Computed values

[PET-OMAD-S (machine-learned potential)] Li2CuSb (P63/mmc): formation energy from the elements = -0.4 eV/atom
[MACE-MPA-0 (machine-learned potential)] AlCSiZr (P4/mmm, #123): formation energy from the elements = 0.2 eV/atom
[GGA-PBEsol] D022-Ga₃Ti (I4/mmm, #139): formation energy from the elements = -0.4 eV/atom
[MACE-MPA-0 (machine-learned potential)] AlIn₂N₃ (P3̄m1, #164): formation energy from the elements = -0.1 eV/atom
[GGA-PBEsol] TiVC2 (P4/mmm): formation energy from the elements = -0.7 eV/atom
[r²SCAN] BGaPSb (P3m1, #156): formation energy from the elements = -0.1 eV/atom
[BLYP] D019 InTi₃ (remark: doubtful: it includes the strain energy of another functional's geometry): formation energy from the elements = 0.0 eV/atom
[SCAN] GeSi₅ (I4̄m2, #119): formation energy from the elements = 0.0 eV/atom
[PET-OMat-S (machine-learned potential)] C₂TaV (R3m, #160): formation energy from the elements = 0.0 eV/atom
[GGA-PBEsol] HfWRuC (P-6m2): formation energy from the elements = -0.3 eV/atom
[r²SCAN] scheelite calcium wolframate (remark: doubtful: it includes the strain energy of another functional's geometry): formation energy from the elements = -2.9 eV/atom [measured: formation enthalpy = -1645.2 kJ/mol, or -2.8418 eV/atom (single crystal, 298 K)]
[PET-OMAD-S (machine-learned potential)] AlNZr₂ MAX phase: formation energy from the elements = -1.2 eV/atom
[SCAN] CdSe₂Zn (P3m1, #156) (remark: doubtful: it includes the strain energy of another functional's geometry): formation energy from the elements = -0.7 eV/atom
[GGA-PBEsol] Al₂CuTi (P4/mmm, #123): formation energy from the elements = -0.4 eV/atom
[GGA-PBEsol] CNb₂Zr (P6₃/mmc, #194): formation energy from the elements = -0.3 eV/atom
[TPSS] TaNbC2 (P4/mmm): formation energy from the elements = -0.7 eV/atom
[r²SCAN] AgCuPt (F4̄3m, #216): formation energy from the elements = 0.2 eV/atom
[GGA-PBEsol] TiNbC2 (P4/mmm): formation energy from the elements = -0.8 eV/atom
[GGA-PBE] As₂OSi₂ (Cmc2₁, #36): formation energy from the elements = -0.7 eV/atom
[DFT-LDA] InKSe₂ (I4/mcm, #140): formation energy from the elements = -0.9 eV/atom
[GGA-PBEsol] AgCu₂Ru (P3m1, #156): formation energy from the elements = 0.3 eV/atom
[DFT-LDA] AsP₃Y₄ (Pm3̄m, #221): formation energy from the elements = -1.7 eV/atom
[PET-OMAD-S (machine-learned potential)] C₂TaTi (R3̄m, #166): formation energy from the elements = -0.9 eV/atom
[rSCAN] wurtzite zinc telluride (remark: doubtful: it includes the strain energy of another functional's geometry): formation energy from the elements = -0.6 eV/atom [measured: ZnTe (F-43m): formation enthalpy = -28.1 kcal/mol (298 K)]
[PET-OMAD-S (machine-learned potential)] Ge₂TaTi (R3̄m, #166): formation energy from the elements = -0.3 eV/atom
[GGA-PBEsol] YRu2Si2 (I4/mmm): formation energy from the elements = -0.9 eV/atom
[GGA-PBEsol] zinc-blende cadmium(II) telluride: formation energy from the elements = -0.4 eV/atom [measured: formation enthalpy = -92.5 kJ/mol (single crystal, 298 K)]
[DFT-LDA] CdSeTeZn (P3m1, #156): formation energy from the elements = -0.4 eV/atom
[GGA-PBEsol] PS₃Y₄ (Pm3̄m, #221): formation energy from the elements = -2.1 eV/atom
[optB88-vdW] AgLaPb₂ (P4/nmm, #129): formation energy from the elements = -0.4 eV/atom
[r²SCAN] CuIr (P-3m1) (remark: doubtful: it includes the strain energy of another functional's geometry): formation energy from the elements = 0.1 eV/atom
[GGA-PBEsol] Ca₃Sr (Pm3̄m, #221): formation energy from the elements = 0.0 eV/atom